substitutional Ti at the Σ5(310)[001] symmetric tilt grain boundary in fcc Cu, one Ti per 0.20 nm² of grain boundary, 0 K tensile test along the boundary normal without Poisson contraction, 40-site bicrystal, smallest width 3.6 Å, boundary separation 12 Å, strain referenced to the pristine bicrystal length, tensile positive; PBEsol (remark: not fully relaxed); normal stress at 24% elongation 14.7 GPa
substitutional Th at the Σ5(210)[001] symmetric tilt grain boundary in fcc Ir, one Th per 0.17 nm² of grain boundary, 0 K tensile test along the boundary normal without Poisson contraction, 30-site bicrystal, smallest width 3.9 Å, boundary separation 13 Å, strain referenced to the pristine bicrystal length, tensile positive; PBEsol (remark: not fully relaxed); normal stress at 24% elongation 16.0 GPa